Computed values

delafossite CuScO2 (space group R-3m) was studied in RPA@r2SCAN, where its enthalpy of formation equals -2.63 eV per atom.